According to DFT (PBEsol), cubic ordered Ta$_{0.5}$Nb$_{0.5}$Mo (Fm$\bar{3}$m) has a volume of 16.3 Å³/atom.